At the r2SCAN+rVV10 level, the tetragonal polymorph of ZrO2 (P42/nmc) with 12.5% of its cation sites taken by La and 12.5% by Ta (stress-free, one quasi-random Zr24La4Ta4O64 cell) shows an average Bader charge of La of 2.16 e, an average Bader charge of Zr of 2.69 e, an average Bader charge of Ta of 2.98 e and an average Bader charge of O of -1.33 e.